Simulation summary

## low-density a-InGaZnO4 (ρ = 4.75 g/cm³), O atom (bonded to 1 In, 1 Ga and 1 Zn; 3.78 Å from the defect) at an O vacancy (charge +2; the missing O was bonded to 3 In; nearest metals In at 2.2 Å, In at 2.3 Å, In at 2.6 Å, Ga at 3.3 Å and Zn at 3.7 Å)
LAK on r2SCAN geometries results
remark: such values missed their lab check; a learned potential made the glass; includes a lasting rearrangement of the glass
C_Q (e²qQ/h) of ¹⁷O: 3.57 MHz